Task: estimate the BEEF-vdW result for a neutral F vacancy in CsNa2H2F (space group Immm) (30-atom cell, from the pure elements) (remark: doubtful: it includes the strain energy of another functional's geometry).
Answer: E_form 6.4 eV

Task: estimate the N12-SX result for hexagonal YH₃O₃(101̄0) (10.8 Å thick layer).
Answer: CBM depth below vacuum 1.3 eV